Calculated properties

r²SCAN gives V3CrMn (Cmcm) an elastic tensor component C44 of 46.5 GPa and an elastic tensor component C66 of 50.6 GPa.
r2SCAN+U predicts that a random mixed crystal of CaAl1.5Cr0.5O4 (Pnma) has a net magnetic spin moment μ_spin of 0.00 μB per atom.
r²SCAN predicts that Co13Ir2 (P-1) has an electric field gradient V_zz at Ir of -2.87 ×10²¹ V/m², an EFG asymmetry (Ir) of 0.32, a magnitude of the Ir quadrupole coupling constant of 56.7 MHz and an Ir NQR frequency ν_NQR (highest line) of 28.8 MHz.
r2SCAN with HSE06 band edges predicts that O vacancy in RbNbO3 (P4mm) (site 2c at 0.5 0 0.6, in the growth that favours it most) (remark: further charges may be stable) has a formation energy ΔE_f with the Fermi level at the center of the bandgap of -1.50 eV.
r2SCAN+SOC predicts that Fe3Pd2Pt (Cmmm) has an orbital moment μ_L of Pd for spins parallel to the c axis of 0.020 μ_B, an orbital moment μ_L of Pt for spins parallel to the c axis of 0.109 μ_B, an orbital moment μ_L of Pd for b-axis magnetisation of 0.029 μ_B and an orbital moment μ_L of Pt for b-axis magnetisation of 0.098 μ_B.
r2SCAN+SOC gives p-type conduction in tungsten(IV) telluride (P-6m2) (remark: The undoped crystal's own electrons and holes change the coefficient by 10 μV/K or more up to 10¹⁹ per cm³ at 900 K, and the second set's often at heavier doping and lower temperature too. Those values hang on the gap, and on giving electrons and holes the same relaxation time. r2SCAN usually makes a gap too narrow) a peak thermoelectric power factor per relaxation time at 300 K of 5.8 ×10¹⁰ W/(m K² s), a peak thermoelectric power factor per relaxation time at 600 K of 13 ×10¹⁰ W/(m K² s) and a peak thermoelectric power factor per relaxation time at 900 K of 22 ×10¹⁰ W/(m K² s).
r2SCAN+SOC predicts that Sn2VF6 (C2/c) has a m_L(V) with the spin axis along [1 0 0.12] of -0.029 μ_B.
r²SCAN predicts that Gd6Zn23 (Fm-3m) has an electron population outside the atomic regions per formula unit of 0.07.
HSE06+SOC gives n-type conduction in In4Sb2S9 (P-3c1) a S at carrier concentration 1e+18 cm⁻³ and T = 300 K of -543 uV/K, a S at carrier concentration 1e+19 cm⁻³ and T = 300 K of -355 uV/K, a S at carrier concentration 1e+20 cm⁻³ and T = 300 K of -193 uV/K and a S at carrier concentration 1e+21 cm⁻³ and T = 300 K of -52 uV/K.
r2SCAN with HSE06 band edges predicts that an O dopant on a N site (O_N) in Sr2CrN3 (P-1) (site 2i at 0.4 0.84 0.91, in the growth that favours it most) (remark: further charges may be stable) has a defect formation energy at the valence band maximum (q = +1) of -0.32 eV and a defect formation energy at the valence band maximum (q = 0) of 0.75 eV.
r²SCAN gives iridium-193 Mössbauer spectra of Rh4IrAl5 (P4/mmm) an Ir quadrupole splitting of -0.17 mm/s, an electric field gradient V_zz at Ir of -1.08 ×10²¹ V/m² and an EFG asymmetry (Ir) of 0.00.
r²SCAN gives iridium-193 Mössbauer spectra of LaIrAsF (P4/nmm) an Ir quadrupole splitting of -1.31 mm/s, an electric field gradient V_zz at Ir of -8.52 ×10²¹ V/m² and an EFG asymmetry (Ir) of 0.00.
GW (G₀W₀@HSE06) gives L21 Fe2VAl a theoretical E_g^dir of 0.53 eV.
r²SCAN predicts that MgIrO4 (P2_1/c) has an electric field gradient V_zz at Ir of -32.2 ×10²¹ V/m² and an EFG asymmetry (Ir) of 0.07.
r2SCAN+rVV10 predicts that gold-197 Mössbauer spectra of KCeAuSe3 (Cmcm) has an Au quadrupole splitting of -1.03 mm/s, an electric field gradient V_zz at Au of -9.67 ×10²¹ V/m² and an EFG asymmetry (Au) of 0.18.
r²SCAN predicts that La2Rh4AuGe3 (P-4m2) has a magnitude of the Au quadrupole coupling constant of 15.5 MHz and an Au NQR frequency ν_NQR (highest line) of 7.76 MHz.
r2SCAN+rVV10 gives Cs2HgTaBr6 (Pmmn) a magnitude of the Hg quadrupole coupling constant of 31.7 MHz, a Hg NQR frequency ν_NQR (highest line) of 15.9 MHz and an EFG asymmetry (Ta) of 0.08.
r2SCAN+rVV10 with HSE06 band edges gives Gd on Cd's site in Cd(CH4N2S)2(SCN)2·2H2O (P-1) (remark: 4f levels left out) a (+1/-1) transition level above the valence band of 2.61 eV and a (+1/-1) transition level below the conduction band of 2.12 eV.
r²SCAN predicts that YMg5 (P4/mmm) has an AFM–PM transition temperature T_N of 73 K, a magnetic transition temperature (MFA) of 157 K and an asymptotic Curie temperature of 155 K.
r2SCAN+rVV10 with HSE06 band edges predicts that Cs2PbCl6(100) (Fm-3m) with a NbP(001) (I4_1md) overlayer (remark: this method failed a lab check: a barrier's change between two metals on one substrate) has an n-type Schottky barrier height of -0.10 eV.
r2SCAN+SOC gives holes in příbramite (CuSbSe2) (Pnma) (remark: The undoped crystal's own electrons and holes change the coefficient by 10 μV/K or more up to 10¹⁸ per cm³ at 600 K and up to 10²⁰ at 900 K, and the second set's often at heavier doping and lower temperature too. Those values, of which some even have their sign reversed, hang on the gap, and on giving electrons and holes the same relaxation time. r2SCAN usually makes a gap too narrow) a maximum PF/τ at 300 K with a Seebeck coefficient of at least 100 μV/K in magnitude of 11 ×10¹⁰ W/(m K² s).
r²SCAN gives Pd3AuAl4 (R3) a magnitude of the Au quadrupole coupling constant of 27.9 MHz and an Au NQR frequency ν_NQR (highest line) of 14.0 MHz.
r2SCAN with HSE06 band edges gives a Ba interstitial (Ba_i) in K2NiF4-type Ba2ZrO4 (in the growth that favours it most) (remark: further charges may be stable) a formation energy ΔE_f with the Fermi level at the center of the bandgap of 1.18 eV.
r²SCAN predicts that Ta2IrGa3 (P6_3/mmc) has an electric field gradient V_zz at Ta of -1.79 ×10²¹ V/m², a magnitude of the Ta quadrupole coupling constant of 137 MHz, a Ta NQR frequency ν_NQR (highest line) of 29.5 MHz, an electric field gradient V_zz at Ir of 2.51 ×10²¹ V/m² and an EFG asymmetry (Ir) of 0.00.
r²SCAN predicts that CuTe on a 4H-SiC(000-1) substrate has a specific interfacial energy of 1.62 J m⁻².
r²SCAN predicts that BaIr2Zn2 (I4/mmm) has a magnitude of the Ir quadrupole coupling constant of 169 MHz and an Ir NQR frequency ν_NQR (highest line) of 84.7 MHz.
r2SCAN with HSE06 band edges gives a Nb interstitial (Nb_i) in Nb2O2(Se2O5)(SeO3)2 (Pc) (in the growth that favours it most) (remark: further charges may be stable) a defect formation energy at the valence band maximum (q = +1) of 2.66 eV.
r2SCAN+SOC predicts that Mn3Ni3Sn2 (R3m) has a magnetocrystalline anisotropy energy per unit volume of -0.094 MJ/m³ and a magneto-crystalline anisotropy energy E_MCA of -0.022 meV per magnetic atom.
r²SCAN predicts that Y6IrSb2 (P-62m) has an asymptotic Curie temperature of 341 K.
HSE06+SOC predicts that Ag4TeO5 (I4/m) has a relaxation-time-normalized electrical conductivity of the undoped crystal parallel to the a axis at 600 K of 0.0025 ×10¹⁸ per Ω m s, a relaxation-time-normalized electrical conductivity of the undoped crystal parallel to the a axis at 900 K of 0.075 ×10¹⁸ per Ω m s, an intrinsic electrical conductivity in the c direction divided by the relaxation time at 600 K of 0.0031 ×10¹⁸ per Ω m s and an intrinsic electrical conductivity in the c direction divided by the relaxation time at 900 K of 0.090 ×10¹⁸ per Ω m s.
HSE06 gives Ce(OH)2Cl (P2_1/m) a theoretical E_g^dir of 4.33 eV.
r²SCAN gives MgIr2O6 (P42/mnm) an electric field gradient V_zz at Ir of -18.9 ×10²¹ V/m² and an EFG asymmetry (Ir) of 0.92.